Simulation summary

r2SCAN gives a Fe atom occupying a Pt lattice site in SrMg₂Pt [R3m, rhombohedral] (1 of 8 replaced) a spin polarisation near the Fermi level of -4.52 % and a largest spin moment on one atom of 3.026 μB.
BEEF-vdW predicts that the (112̄0) CoAg₃Cu₂ surface [P3m1, trigonal] (t_film = 5.4 Å) (remark: doubtful) has a spin polarisation near the Fermi level of -44.27 %.